DFT results

At the PET-OMat-S (machine-learned potential) level, Fe2Ga8AlIn (I4/m) shows a formation energy of -0.07 eV/atom.
At the PBEsol level, Rb2NbI6 (Fm-3m) shows a formation energy of -1.11 eV/atom.
According to r2SCAN, Ti4MnRh3 (P4/mmm) has a formation energy of -0.68 eV/atom.
At the HSE06 level, NbVIr6 (P-6m2) shows a formation energy of -0.68 eV/atom.
According to SevenNet-l3i5 (machine-learned potential), Mg3PtPd2 (P4/mmm) has a formation energy of -0.78 eV/atom.
At the HSE06 level, RhZnSb (F-43m) (remark: doubtful: it includes the strain energy of another functional's geometry) shows a formation energy of -0.48 eV/atom.
According to mBEEF, Ba2TaNbO6 (Fm-3m) has a formation energy of -3.09 eV/atom.
At the PBEsol level, TaNb12Sb3 (Pmmm) shows a formation energy of -0.26 eV/atom.
According to PET-OMat-S (machine-learned potential), Nb8RuAl3C4 (Imm2) has a formation energy of -0.47 eV/atom.
According to HSE06, Ba3CaSn2Sb4 (C2) (remark: doubtful: it includes the strain energy of another functional's geometry) has a formation energy of -0.82 eV/atom.
At the LDA level, Mg2CdSc6In3 (C2/m) (remark: doubtful: it includes the strain energy of another functional's geometry) shows a formation energy of -0.37 eV/atom.
According to r2SCAN, Ti6C5O (C2/m) has a formation energy of -1.40 eV/atom.
According to r2SCAN+SOC, Ta4C2SbAs (P-6m2) (remark: doubtful: it includes the strain energy of another functional's geometry) has a formation energy of -0.53 eV/atom.
According to WC, Ba2La2SbAs (Cmcm) (remark: doubtful: it includes the strain energy of another functional's geometry) has a formation energy of -0.90 eV/atom.
According to PBEsol, CaRu2GeAs (I4mm) has a formation energy of -0.60 eV/atom.
At the r2SCAN+D3(BJ) level, YAlN2 (Pna2_1) (remark: doubtful: it includes the strain energy of another functional's geometry) shows a formation energy of -1.67 eV/atom.
At the WC level, BaPd2InAl (P4/nmm) (remark: doubtful: it includes the strain energy of another functional's geometry) shows a formation energy of -0.67 eV/atom.
According to SevenNet-0 (machine-learned potential), KV2Br6 (P-31m) has a formation energy of -1.23 eV/atom.
According to LDA, Y2O2BrI (P4mm) has a formation energy of -3.26 eV/atom.
According to PET-MAD-S 1.6 (machine-learned potential), Hg3ZnSeTe3 (Pmm2) has a formation energy of -0.32 eV/atom.
According to PET-OMat-S (machine-learned potential), Nb2TiSe6 (C2/m) (remark: doubtful: it includes the strain energy of another functional's geometry) has a formation energy of -0.90 eV/atom.
At the r2SCAN+SOC level, In3Al2As4Sb (Imm2) (remark: doubtful: it includes the strain energy of another functional's geometry) shows a formation energy of -0.41 eV/atom.
At the PBEsol level, Cu3NiAl4 (P4/mmm) shows a formation energy of -0.32 eV/atom.
According to r2SCAN, Cu2O (P43212) has a formation energy of -0.34 eV/atom. Experimentally, Cu2O (cuprite, Pn-3m) has a formation enthalpy of -168.6 kJ/mol (298 K).